atomic Mo adsorbed on Mo/N-terminated β-Mo2N(001) was studied in rev-vdW-DF2, where its shortest molybdenum-molybdenum bond from adsorbate to surface equals 2.54 angstrom. Within rev-vdW-DF2, MoBr* on Mo(111) is found to have a shortest molybdenum-molybdenum bond from adsorbate to surface of 2.46 angstrom, a minimum bond length from adsorbed-species bromine to surface molybdenum of 2.64 angstrom and a molybdenum–bromine bond length in the adsorbate of 2.60 angstrom.